crystal, space group, case, functional, remark, result
low-density a-InGaZnO4 (ρ = 5.53 g/cm³), -, "H atom (neighbours Ga at 1.58 Å (which has 3 O); nearest O at 2.50 and 2.59 Å) at an O vacancy holding one H (charge -1; as H on metal; the missing O was bonded to 1 In, 2 Ga and 1 Zn; nearest metals Ga at 1.8 Å, In at 2.5 Å, Ga at 2.5 Å, Zn at 2.7 Å and Zn at 2.9 Å)", HSE06 on r2SCAN geometries, "such values missed their lab check, which had only other elements; a learned potential made the glass; it may ionize in a larger cell; metals trap two of the electrons, and in HSE06 such forms are almost never as stable as charge +1; includes a lasting rearrangement of the glass", quadrupole coupling C_Q of ²H 0.071 MHz; field-gradient asymmetry η 0.18
α-quartz O2Si, "P3221, #154", "carbon–gallium complex (C(O)–Ga(Si)), charge 0, spin 1/2, about C1 symmetry, nucleus: O with 1 Si at 1.60 Å and 1 Ga at 1.77 Å, 3.08 Å from the atom with the most spin", r2SCAN on HSE06 geometries, in a test radical the isotropic part was over 25% off the all-electron value, isotropic ¹⁷O hyperfine coupling a -3.77 MHz; axial ¹⁷O hyperfine coupling b (A∥ = a + 2b) -1.87 MHz
hcp Ru, -, "ruthenium vacancy (Va(Ru)) diffusion, path: a nearest-neighbour hop in the basal plane", r2SCAN meta-GGA, -, migration barrier 2.37 eV